Computed values

Task: estimate the HSE06 result for the trigonal YAgS2 (11-20) surface (space group No. 156) (6.0 Å thin film).
Answer: surface energy 0.64 J m⁻²